First-principles data

Mo3Ru4Al (space group No. 65)
functional: PBEsol
remark: without LO-TO splitting
highest zone-center phonon: 357 cm⁻¹

RbHS (space group No. 107)
functional: r²SCAN
volume: 29 Å³ per atom

GdCoSi3 (space group No. 42)
functional: v2-sregTM
density of states within about 0.4 eV of the Fermi level: 0.323 states/eV per atom
spin polarisation near the Fermi level: -3.57 %
largest spin moment on one atom: 6.781 μB

CdZnS2 (space group P-4m2)
functional: PBEsol
volume: 22 Å³ per atom

Ca2Al2Se5 (space group No. 164), +1.5% (0001) biaxial strain, out-of-plane dimension fixed
functional: rVV10
energy relative to the unstrained cell: 3.727 meV/atom
mean in-plane stress, positive in tension: 1.452 GPa

TiTe3 (space group No. 11), at 2 GPa
functional: r2SCAN+D3(BJ)
longest distance from Ti to its first shell of neighbours: 3.170 Å
change in volume: -4.529 %

ScRhZn4 (space group No. 216), uniaxially strained by -1.2% along [001]
functional: r²SCAN
remark: doubtful
mean electronic relative permittivity: 27.10
long-wavelength refractive index (mean over directions): 5.206

SrPd2P2 (space group I4/mmm)
functional: HISS
density of states within about 0.2 eV of the Fermi level: 0.291 states/eV per atom

LaNiBi (space group No. 216), shear strain of +2.4% between the [001] and [110] directions
functional: HSE06
mean distance to the nearest neighbour: 2.863 Å
shortest distance from Bi to its first shell of neighbours: 2.856 Å
longest distance from Bi to its first shell of neighbours: 2.939 Å

WMo2Se2Te4 (space group No. 156), -2% equibiaxial strain in (0001)
functional: r2SCAN+rVV10+SOC
volume: 24 Å³ per atom

TaV2 (space group I4/mmm), on the lattice of ZrV2
functional: PBEsol
remark: doubtful
phonon-limited resistivity at 300 K: 48 μΩ cm

ordered KBr0.25Cl0.75 (space group No. 44)
functional: r²SCAN
mean electronic relative permittivity: 2.006
long-wavelength refractive index (mean over directions): 1.416